- β-Si3N4(0001) with 6.0 NH2 and 6.0 NH per nm², reaction N-Ti(NMe2)3* + NH3 → N-Ti(NH2)(NMe2)2* + HNMe2 (co-reactant's ligand exchange; following N-H* + Ti(NMe2)4 → N-Ti(NMe2)3* + HNMe2; the grafted Ti is bonded to one NH of the surface), 1.50 nm² cell: RPBE//r²SCAN+rVV10 (remark: r2SCAN+rVV10 missed its lab check on barriers) transition-state energy relative to the adsorbed state 0.78 eV, transition-state energy relative to the separated reactants 1.01 eV, activation energy of the reverse reaction starting from the adsorbed products 0.27 eV
- an isolated pair of neutral Ni and Y atoms, lowest electronic state found, head-on collision, by centre-of-mass energy: scalar-relativistic MP2 (remark: not checked against measurements; less sure, as one determinant describes the pair poorly) turning-point distance for a collision energy of 100 eV 1.003 Å
- Si₀.₅Ge₀.₅(100)-(2×1) with one H per dimer atom, after substituting F for 6.5 H per nm², reaction H(surface) + HF(g) → F(surface) + H2(g), cell area 1.23 nm²: (RPA+rSE)@PBEsol//r²SCAN+rVV10 (remark: r2SCAN+rVV10 missed its lab check on metals; a rebuilt layer, which a real surface needn't reach; one random arrangement of the alloy) mean energy change of the reaction on going from zero to this coverage -0.92 eV
- wurtzite GaN with 16.7% Gd on the cation sublattice, zero external stress, single Ga₄₀Gd₈N₄₈ SQS cell, lowest-lying free (unconstrained) switching path found, 48-f.u. cell: HSE06 on r²SCAN+rVV10 geometries (remark: 4f levels left out) calculated bandgap energy (at the transition state) 2.79 eV
- uncovered W(110) surface, reaction SiHMe3 → SiMe3* + H* (dissociative adsorption), surface supercell of 1.13 nm²: rev-vdW-DF2//r²SCAN+rVV10 (remark: not checked against measurements) energy of the product relative to the separated reactants -1.92 eV
- LiIrIn₂ (Fm-3m), DFT-r2SCAN optimised crystal structure: r²SCAN with spin–orbit coupling ρ₀λ product (constant mean free path approximation) 10.2 ×10⁻¹⁶ Ω m²
- Fe + Se system (two neutral atoms in free space), lowest-energy state found, separate α and β spatial orbitals: scalar-relativistic r²SCAN net number of unpaired electrons at 0.6 Å 2, net number of unpaired electrons at 0.7 Å 2, net number of unpaired electrons at 0.8 Å 0.00, net number of unpaired electrons at 0.9 Å 2, net number of unpaired electrons at 1 Å 2, net number of unpaired electrons at 1.1 Å 2
- gaseous Hf(OMe)3⁻, singlet, anion of: trimethoxohafnium: ωB97X-D3(BJ) energy of zero-point vibrations 3.315 eV
- aqueous cleavage of the Zn-O bond of Zn(OH)(H2O)2-OGa(OH)2(H2O) (a cluster model of an oxide of In, Ga, Zn or Sn, such as IGZO or ITO) by oxalic acid, pathway with the entering group first bound to the metal, at 1 M etchant with 3 more explicit waters: B3LYP-D4/C-PCM (remark: this method missed its lab check; the metal has fewer neighbors than in many solids, so may react far more easily than its film; the metal may hold too few waters; ωB97M-V's barriers on metals are below measured ones; forms with a further bridge, which can be much lower, were left out) free-energy increase ΔG at 25 °C between the two states identified by ωB97M-V as setting the barrier 27.4 kJ mol⁻¹
- reduced-density amorphous InGaZnO₄ (ρ = 5.53 g cm⁻³), O atom (bonded to 3 Ga; 2.81 Å from the defect) at an O vacancy holding one H (charge +1; as H on metal; the missing O was bonded to 1 In, 1 Ga and 2 Zn; nearest metals Ga at 1.9 Å, Zn at 2.0 Å, In at 2.3 Å, Zn at 2.6 Å and Ga at 3.5 Å): DFT-r2SCAN (remark: not checked against measurements; a learned potential made the glass; without the cell's charged background, about 0.2 eV higher per unit of positive charge; with the core hole its sign may differ) initial-state O 1s core-level binding energy shift relative to the O average in the defect-free film 0.53 eV, O 1s binding energy shift without final-state effects, relative to the same atom in the absence of the defect 0.05 eV
- Cl⁻ formation from gaseous GeF₃Cl by electron-induced ion-pair dissociation, leaving GeF₃⁺: ωB97M-V//ωB97X-D3(BJ) (remark: not checked against measurements) thermodynamic energy threshold E_thr at 0 K 10.49 eV
- clean GaN(0001)-2×2 with Ga adatoms, band of the O-H stretch of OH bonded to Ga (one mode per cell) at the reacting site after the step H2O(g) → OH* + H* (at an adatom and the nearest rest atom (bare Ga and bare Ga)), simulation cell of 1.0 nm²: rev-vdW-DF2 (remark: the product may have lower forms) harmonic vibrational wavenumber ν̃ 3627 cm⁻¹
- (101) surface of α-cristobalite SiO₂ with a single-silanol density of 4.9 nm⁻², etch step (*O)3SiH + HF(g) → (*O)3SiF + H2(g) (HF replacing H), in-plane cell area of 1.63 nm²: r²SCAN+rVV10 slab HOMO energy vs. vacuum after reaction, with any gas-phase product removed -8.11 eV, E_LUMO − E_vac of the slab (after the step, any gaseous product desorbed) -1.55 eV, outward surface dipole change per cell from before to after the step, with any gas-phase product removed -0.13 e Å
- Σ9 (111)/(-1-15)[1-10] asymmetric tilt grain boundary in CsCl-type IrAl: DFT-r2SCAN (remark: not checked against measurements) specific grain boundary energy 1.6 J m-2, areal excess volume 0.51 Å
- Mo substituting for Si at the (103)[010] symmetric tilt grain boundary in C11b MoSi2, most stable site, one antisite atom per 0.99 nm²: DFT-r2SCAN minimum Mo-Si distance from the antisite atom 2.49 Å, distance from the Mo antisite atom to the nearest other Mo atom 2.56 Å, Bader charge of the antisite Mo atom 0.38 e, Hirshfeld magnetic moment of the Mo antisite 0.00 μ_B, V_Voronoi of the Mo antisite atom 13.9 Å^3
- Ir(111)/Si-terminated 3C-SiC(111) coincidence interface containing S, solute coverage 1 atom per 0.77 nm², 4:3 coincidence cell, 30° rotation, SiC strained 1.9% and 1.9%: DFT-r2SCAN (remark: not checked against measurements; an idealized interface, with no sites tried inside the SiC; the conductor would break within itself first) free-surface segregation energy of a substitutional solute in iridium, segregated to the Ir fracture surface (negative if bound) -5.02 eV
- IrO₂(ads) → IrO(ads) + O(ads) on the Ir(211) surface: RPBE//rev-vdW-DF2 activation energy from the adsorbed reactant 0.12 eV
- C₂H₅* → C₂H₄* + H* on the Si-terminated tetragonal WSi₂(112) surface: harmonic transition-state theory on RPBE//rev-vdW-DF2 log10 of the rate constant of the forward reaction in s⁻¹ at 200 °C -6.5, log10 of the rate constant of the forward reaction in s⁻¹ at 300 °C -3.1, log10 of the rate constant of the forward reaction in s⁻¹ at 400 °C -0.7, base-10 logarithm of the per-site reverse rate constant in s⁻¹ at 300 °C and unit coverages 0.7
- tetragonal (P42/nmc) Hf0.5Zr0.5O2 with Si on 6.25% of the cation sites, clamped to the polar phase's (001) plane at 0% biaxial strain, in its own lowest orientation, one quasi-random Hf15Zr15Si2O64 cell: DFT (LDA) (remark: the same calculation in r2SCAN+rVV10 missed its lab check; the tetragonal cell is distorted, and is tetragonal only on average; linear only in small fields) average clamped static dielectric constant 32.3, static ε^S_33 in the film frame, with the fourfold axis in the film plane 36.0, smallest principal value of ε_r^S (static) 19.5, intermediate principal static dielectric constant (strain-clamped) 30.6, largest principal low-frequency dielectric constant, clamped (fixed strain) 46.8
- freestanding ZrO₂ membrane with (001) faces and 6 cation layers, derived from the tetragonal P42/nmc polymorph, indices for (a, b, c) = (3.6, 3.6, 5.2) Å, 2 NH₃(ads) per 26 Å² on each side: one-shot HSE06 on r²SCAN+rVV10 orbitals and geometries (remark: not checked against measurements; it may have no barrier to the lower form; only metastable) surface energy per unit area (mean of both faces, relative to the crystal and free NH3 at 0 K) 0.47 J m-2, energy above the monoclinic bulk (space group P21/c), with NH₃ referenced to the free molecule at 0 K 223.2 meV per cation, average adsorption energy E_ads per NH₃ molecule, referenced to the clean slab (negative if favourable) -0.644 eV
- reaction of MoO₂F₂ with SiH₂Cl₂ to form MoO₂(SiHCl₂)F and HF in the gas phase: PBE0-D3(BJ)//ωB97X-D3(BJ) (remark: not checked against measurements; a species has a lower, rearranged form) heat of reaction ΔH at 298 K 105.2 kJ mol⁻¹
- Rh(111) (clean surface), Si atom (in BrSi; bonded to Br, and to 3 Rh of the surface) of reacted SiBr4 (split into BrSi (on Rh) and 3 × Br (on Rh)), areal coverage of 1.01 per square nanometer: r²SCAN ΔSCF on r²SCAN+rVV10 geometries (remark: its lab check passed, but had no case like this; other products may be lower) binding energy E_b of the silicon 2p3/2 level with respect to the Fermi energy after calibration to one experimental line 99.66 eV
- gaseous Mo(CO)3(PH3)⁺, cation of: tricarbonyl(phosphine)molybdenum: ωB97M-V//ωB97X-D3(BJ) multiplicity of the most stable spin state 2
- amorphous HfO₂ with 6.7 OH/nm², inhibitor layer of (dimethylamino)trimethylsilane (bound by SiMe3(NMe2) + H* → SiC3H9* + C2H7N), supercell area of 1.19 nm²: optB88-vdW//r²SCAN+rVV10 (remark: r2SCAN+rVV10 missed its lab check on layers' densities and losses; one patch of a glass that a learned potential made; sensitive to the site) reaction energy per additional molecule on increasing the coverage from 0 to 0.8 nm⁻² -1.01 eV, reaction energy per additional molecule on increasing the coverage from 0.8 to 1.7 nm⁻² -1.11 eV, reaction energy per additional molecule on increasing the coverage from 1.7 to 2.5 nm⁻² -0.81 eV, reaction energy per additional molecule on increasing the coverage from 2.5 to 3.3 nm⁻² -0.59 eV
- cubic boron phosphide, molybdenum at an interstitial site: r²SCAN with HSE06 band edges (remark: a lower state may be missing; such peaks were too low in GaN) peak photon energy emitted if electron capture by the +1 charge state is radiative 1.01 eV
- LiNbO3-type lithium tantalate, copper replacing lithium: DFT-HSE06 (remark: this method missed its lab check) lower limit of the stable charge states 0.00 e
- TaSi₂ (tantalum disilicide) (P6₂22), silicon vacancy at a stacking fault on the (0001) plane, 1/6[2-1-10] translation across the fault plane: PBEsol on r²SCAN geometries (remark: not checked against measurements) segregation energy at the site closest to the fault plane (negative = bound) 0.096 eV
- HfZrO4 (Pc), C on O's site next to a vacancy of O, polar orthorhombic phase, Hf and Zr in alternate (001) planes, charge +3, spin 1/2, on the O site with 1 Hf and 2 Zr at a mean 2.11 Å and the O site with 2 Hf and 1 Zr at a mean 2.11 Å, about C1 symmetry, nucleus: O with 2 Hf at 2.11 to 2.26 Å and 2 Zr at 2.15 to 2.29 Å, 2.64 Å from the atom with the most spin: r²SCAN on HSE06 geometries C_Q(¹⁷O) -1.23 MHz, Voronoi spin population of the atom 0.023 electrons
- bare NiAl(110), C atom (bonded to O and Co; one of 2 alike) of intact adsorbed Co(CO)3(NO), coverage 1.08 per nm²: PBEsol ΔSCF on r²SCAN+rVV10 geometries (remark: not checked against measurements) C 1s BE shift (adsorbate-free surface WF added, ref. C bound to O and Co in Co(CO)₃(NO) gas) -2.64 eV
- Ge in place of one Si atom 4.2 Å below the Si-terminated MnP-type RhSi(011) surface, axes b < a < c: rev-vdW-DF2 (remark: this method missed its lab check on pure metals) E_f(Ge_Si) with respect to solid Ge and Si 0.63 eV
- bare (0001) surface of α-Al₂O₃, F atom (bonded to C; one of 2 alike) of intact adsorbed CHF3, areal coverage of 0.73 per square nanometer: r²SCAN ΔSCF on r²SCAN+rVV10 geometries (remark: its lab check passed, but had no case like this) F 1s core-level binding energy (CLBE, from the surface's pre-adsorption vacuum level, aligned to one measured peak) 694.41 eV
- Al₃V (vanadium trialuminide) (I4/mmm), interstitial aluminum, Al3Ti-type structure: DFT-PBEsol (remark: not checked against measurements) effective defect formation energy in the stoichiometric compound at 300 °C 4.99 eV